According to DFT-PBEsol, Zr5MoSb2 in I4/mcm, tetragonal has a lowest Drude plasma frequency in any crystal direction of 2.14 eV, an intraband plasma frequency maximised over crystal directions of 3.42 eV, a root mean square Fermi velocity of 2.44 10⁵ m/s, a resistivity–mean free path product of 19.6 10⁻¹⁶ Ω m², a product of bulk resistivity and mean free path along the most favourable axis of 12.3 10⁻¹⁶ Ω m² and a product of bulk resistivity and mean free path along the least favourable axis of 27.8 10⁻¹⁶ Ω m².

At the DFT-PBE level, ScTiIr in Pnma shows a lowest Drude plasma frequency in any crystal direction of 2.06 eV, an intraband plasma frequency maximised over crystal directions of 3.02 eV, a root mean square Fermi velocity of 2.13 10⁵ m/s, a resistivity–mean free path product of 17.5 10⁻¹⁶ Ω m², a product of bulk resistivity and mean free path along the most favourable axis of 13.1 10⁻¹⁶ Ω m² and a product of bulk resistivity and mean free path along the least favourable axis of 23.3 10⁻¹⁶ Ω m².

According to DFT-PBEsol, Ba2Ge3Te in P21/m, monoclinic has a lowest Drude plasma frequency in any crystal direction of 0.22 eV, an intraband plasma frequency maximised over crystal directions of 5.79 eV, a root mean square Fermi velocity of 8.08 10⁵ m/s, a resistivity–mean free path product of 42.8 10⁻¹⁶ Ω m², a product of bulk resistivity and mean free path along the most favourable axis of 14.9 10⁻¹⁶ Ω m² and a current spin polarization P (majority minus minority) of 0.0 %.

At the DFT (r2SCAN) level, milotaite (PdSbSe) shows a lowest Drude plasma frequency in any crystal direction of 2.93 eV, an intraband plasma frequency maximised over crystal directions of 2.93 eV, a root mean square Fermi velocity of 3.89 10⁵ m/s, a resistivity–mean free path product of 25.8 10⁻¹⁶ Ω m², a product of bulk resistivity and mean free path along the most favourable axis of 25.8 10⁻¹⁶ Ω m² and a product of bulk resistivity and mean free path along the least favourable axis of 25.8 10⁻¹⁶ Ω m².

At the DFT (r2SCAN) level, Hg3Tl7 in P63mc shows a lowest Drude plasma frequency in any crystal direction of 3.01 eV, an intraband plasma frequency maximised over crystal directions of 3.94 eV, a root mean square Fermi velocity of 5.72 10⁵ m/s, a resistivity–mean free path product of 26.8 10⁻¹⁶ Ω m², a product of bulk resistivity and mean free path along the most favourable axis of 20.1 10⁻¹⁶ Ω m² and a product of bulk resistivity and mean free path along the least favourable axis of 32.2 10⁻¹⁶ Ω m².

At the r2SCAN+rVV10 level, thorium diarsenide in I4/mmm, tetragonal shows a lowest Drude plasma frequency in any crystal direction of 3.16 eV, an intraband plasma frequency maximised over crystal directions of 4.86 eV, a root mean square Fermi velocity of 7.77 10⁵ m/s, a resistivity–mean free path product of 21.7 10⁻¹⁶ Ω m², a product of bulk resistivity and mean free path along the most favourable axis of 17.8 10⁻¹⁶ Ω m² and a product of bulk resistivity and mean free path along the least favourable axis of 38.6 10⁻¹⁶ Ω m².

According to DFT (r2SCAN), Nb5B8F2 in Immm, orthorhombic has a lowest Drude plasma frequency in any crystal direction of 0.52 eV, an intraband plasma frequency maximised over crystal directions of 6.45 eV, a root mean square Fermi velocity of 5.73 10⁵ m/s, a resistivity–mean free path product of 12.3 10⁻¹⁶ Ω m², a product of bulk resistivity and mean free path along the most favourable axis of 7.3 10⁻¹⁶ Ω m² and a product of bulk resistivity and mean free path along the least favourable axis of 655.6 10⁻¹⁶ Ω m².

According to DFT (r2SCAN), SrHf3S6 in C2/m, monoclinic has a lowest Drude plasma frequency in any crystal direction of 1.00 eV, an intraband plasma frequency maximised over crystal directions of 4.26 eV, a root mean square Fermi velocity of 5.82 10⁵ m/s, a resistivity–mean free path product of 23.3 10⁻¹⁶ Ω m², a product of bulk resistivity and mean free path along the most favourable axis of 15.9 10⁻¹⁶ Ω m² and a product of bulk resistivity and mean free path along the least favourable axis of 283.8 10⁻¹⁶ Ω m².

At the DFT (r2SCAN) level, Li2PdH3 in R-3m, rhombohedral shows a lowest Drude plasma frequency in any crystal direction of 0.64 eV, an intraband plasma frequency maximised over crystal directions of 4.84 eV, a root mean square Fermi velocity of 9.12 10⁵ m/s, a resistivity–mean free path product of 28.5 10⁻¹⁶ Ω m², a product of bulk resistivity and mean free path along the most favourable axis of 19.2 10⁻¹⁶ Ω m² and a current spin polarization P (majority minus minority) of 0.0 %.

According to DFT (r2SCAN), BaTc4P2 in Cmmm, orthorhombic has a lowest Drude plasma frequency in any crystal direction of 2.68 eV, an intraband plasma frequency maximised over crystal directions of 4.83 eV, a root mean square Fermi velocity of 3.66 10⁵ m/s, a resistivity–mean free path product of 14.0 10⁻¹⁶ Ω m², a product of bulk resistivity and mean free path along the most favourable axis of 9.1 10⁻¹⁶ Ω m² and a product of bulk resistivity and mean free path along the least favourable axis of 26.0 10⁻¹⁶ Ω m².

At the DFT (r2SCAN) level, Rh2NbSn in I4/mmm, tetragonal shows a lowest Drude plasma frequency in any crystal direction of 3.37 eV, an intraband plasma frequency maximised over crystal directions of 3.82 eV, a root mean square Fermi velocity of 3.87 10⁵ m/s, a resistivity–mean free path product of 16.1 10⁻¹⁶ Ω m², a product of bulk resistivity and mean free path along the most favourable axis of 14.6 10⁻¹⁶ Ω m² and a product of bulk resistivity and mean free path along the least favourable axis of 19.9 10⁻¹⁶ Ω m².

According to DFT (r2SCAN), KCu4Se3 in P4/mmm has a lowest Drude plasma frequency in any crystal direction of 1.26 eV, an intraband plasma frequency maximised over crystal directions of 2.61 eV, a root mean square Fermi velocity of 3.18 10⁵ m/s, a resistivity–mean free path product of 32.2 10⁻¹⁶ Ω m², a product of bulk resistivity and mean free path along the most favourable axis of 23.8 10⁻¹⁶ Ω m² and a product of bulk resistivity and mean free path along the least favourable axis of 110.5 10⁻¹⁶ Ω m².